First-principles data

DFT-r2SCAN predicts that a (001)-oriented surface of TaCa3N3 (Cmcm) (thickness t = 7.6 Å) has an ionization potential of 3.2 eV.

DFT-HSE06 predicts that the (100) surface of FeRhCo2 (I-4m2) (3.6 Å film) (remark: doubtful: it includes the strain energy of another functional's geometry) has a surface energy of 1.9 J/m2.

WC predicts that a (110)-oriented surface of Ga4PdSc5 (P4/mmm) (thickness t = 4.7 Å) (remark: doubtful: it includes the strain energy of another functional's geometry) has a surface energy of 1.4 J/m2.

HISS predicts that a (010)-oriented surface of Cu3AgRu2 (Amm2) (thickness t = 6.3 Å) has a work function of 4.5 eV.

DFT-HSE06 predicts that a neutral Sb-on-Te antisite (site 2 of 3) in Sc5SbTe5 (P-1) (supercell of 33 atoms) has a density of states within about 0.4 eV of the Fermi level of 0.317 states/eV per atom.

DFT-PBEsol gives Sn3PdInNi6Sb (Pmm2) a bulk modulus of 135 GPa.

DFT-HSE06 predicts that a (110)-oriented surface of Rh2ZrSc (Fm-3m) (thickness t = 6.8 Å) has a calculated band gap of 0.0 eV.

DFT-r2SCAN predicts that a neutral missing S atom in Hg2SSe (I-42d) (relative to the pure elements, supercell of 32 atoms) has a formation energy of 2.0 eV.

DFT-PBEsol predicts that a (010)-oriented surface of GaPtSc (Pnma) (thickness t = 6.5 Å) has a work function of 4.4 eV.

HSE12s predicts that Cd at the Ag position in AgPd4Sr (F-43m) (25% Cd-doped) has a density of states within about 0.4 eV of the Fermi level of 0.482 states/eV per atom.

r2SCAN+rVV10 gives a (001)-oriented surface of Sn4Ni2Pd (C2/m) (thickness t = 5.1 Å) (remark: doubtful) a density of states within about 0.2 eV of the Fermi level of 0.587 states/eV per atom.

DFT-PBEsol gives a (11-20)-oriented surface of Ga4BAs4Sb (R3m) (thickness t = 3.9 Å) an electron affinity of 3.9 eV.